Crystal & Symmetry & Theory & Volume [Å³ per atom] \\
\hline
RuAsP & Pmn2$_{1}$ & BEEF-vdW & 16.1 \\
IrBiTe & P213 & PET-MAD-S 1.6 (machine-learned potential) & 23.7 \\